Simulation summary

According to DFT-r2SCAN, extra O atom at an interstitial site near the SiO2/Si3N4 interface (1.9 Å into the amorphous SiO2 from interface 1, bonded to 2 Si at charge +2, bonded to 2 Si at charge -2) (remark: one site in one model; a metastable level in HSE06; includes a wider rearrangement of the stack; the same calculation in HSE06 missed its lab check) has a (-1/-2) charge transition level above the VBM of amorphous Si3N4 of 0.55 eV.